Compound	Space group	System	Theory	Result
tetragonal MoGeO₄	I4₁md, #109	(110) face, 4.5 Å film	PET-OMat-S (machine-learned potential)	surface energy per unit area 1.13 J m-2
tetragonal Zn₂Mg₂Sr	I4/mmm, #139	(100) face, 8.8 Å film	HSEsol	E_vac − E_F 3.33 eV
monoclinic potassium dioxodithiomolybdate	C2/c, #15	(001) face, 8.2 Å film	WC	ionization potential (IP) 5.77 eV
CsCl-type MnNi	-	Al substitutional on Mn, 1 in 16	r²SCAN	unit-cell parameter a 2.917 angstrom; doped-site bond distance d_avg, averaged over the 8 nearest neighbours 2.522 angstrom; volumetric strain based on volume per atom -0.229 %
tetragonal Zn₂Ni₉Ti	P4/mmm, #123	-	PBEsol	density of electronic states g(E) within roughly 0.4 eV on either side of the Fermi level 1.078 states/eV per atom; spin polarisation in the vicinity of the Fermi level -28.66 %; largest atomic spin magnetic moment 0.405 μ_B
tetragonal PbSn₃Cs₄Br₁₂	I4/m, #87	-	HSE06	theoretical bandgap 1.48 eV
hexagonal ordered InSe₀.₅S₀.₅	P6₃mc, #186	two-dimensional crystal, 1 layer	HISS	theoretical minimum direct energy gap 2.971 eV; direction-averaged hole mass m_h (harmonic mean) 4.061 m_0
Ca3ZnAl3Ge2	P-62m	-	MACE-MPA-0 (machine-learned potential)	isotropic shear modulus μ (Hill approximation) 32.18 GPa; polycrystalline Young's modulus (Hill) 80.06 GPa; elastic tensor component C11 85.15 GPa; elastic tensor component C12 35.38 GPa; elastic tensor component C13 31.51 GPa; elastic tensor component C33 102.7 GPa
Ca4BiSb3Se8F4	I4mm	-	rev-vdW-DF2	ΔH_f -1.76 eV/atom
trigonal Sc₂BaS₃	P-3m1, #164	-	SevenNet-0 (machine-learned potential)	isotropic shear modulus μ (Hill approximation) 30.22 GPa; polycrystalline Young's modulus (Hill) 78.73 GPa; elastic tensor component C11 96.07 GPa; elastic tensor component C12 36.95 GPa; elastic tensor component C13 57.41 GPa; elastic tensor component C33 113.7 GPa
BaAg2Al	R-3m	-	PBEsol	B_0 46 GPa
orthorhombic Zn₃Sr₂O₅	Immm, #71	-	PBEsol	direction-averaged hole mass m_h (harmonic mean) 1.230 m_0; isotropic shear modulus μ (Hill approximation) 55.00 GPa; polycrystalline Young's modulus (Hill) 143.2 GPa; Poisson's ratio (Voigt–Reuss–Hill average) 0.302; longitudinal sound velocity v_l (polycrystalline) 5.744 km/s